Computed values

Compound	Symmetry	Method	Result
KVO2(SO4)·3H2O	P21	r2SCAN	Bader volume averaged over K sites 19.6 Å3; Bader volume averaged over V sites 6.7 Å3; Bader volume averaged over H sites 1.8 Å3; Bader volume averaged over S sites 3.5 Å3; Bader volume averaged over O sites 16.1 Å3
tetragonal La3Cu2AmO8	P4mm, #99	r2SCAN+U	Bader volume averaged over La sites 17.7 Å3; Bader volume averaged over Cu sites 12.4 Å3; Bader volume averaged over Am sites 16.4 Å3; Bader volume averaged over O sites 12.7 Å3
trigonal CsPbRhCl6	P312, #149	r2SCAN+rVV10	Bader volume averaged over Cs sites 39.1 Å3; Bader volume averaged over Pb sites 25.0 Å3; Bader volume averaged over Rh sites 13.3 Å3; Bader volume averaged over Cl sites 31.9 Å3
Sr7La	Fm-3m	r2SCAN	Bader volume averaged over Sr sites 47.1 Å3; Bader volume averaged over La sites 107.5 Å3
rhombohedral BiOF (bismuth oxyfluoride)	R-3m, #166	r2SCAN	Bader volume averaged over Bi sites 17.8 Å3; Bader volume averaged over O sites 13.9 Å3; Bader volume averaged over F sites 14.4 Å3
NiCu4Sn	Pmmn	r2SCAN	Bader volume averaged over Ni sites 12.2 Å3; Bader volume averaged over Cu sites 12.1 Å3; Bader volume averaged over Sn sites 16.6 Å3
monoclinic La4GeAs2Te	P2/m, #10	r2SCAN+rVV10	Bader volume averaged over La sites 23.7 Å3; Bader volume averaged over Ge sites 38.1 Å3; Bader volume averaged over As sites 36.2 Å3; Bader volume averaged over Te sites 41.0 Å3
monoclinic ZnAl2Se2S2	C2, #5	r2SCAN	Bader volume averaged over Zn sites 14.0 Å3; Bader volume averaged over Al sites 5.7 Å3; Bader volume averaged over Se sites 34.7 Å3; Bader volume averaged over S sites 31.4 Å3